Calculated properties

[r2SCAN+rVV10] rhombohedral Bi2Se3 [R-3m, #166], lead on the bismuth site: lead Bader net charge at a total defect charge of -1 = 0.90 e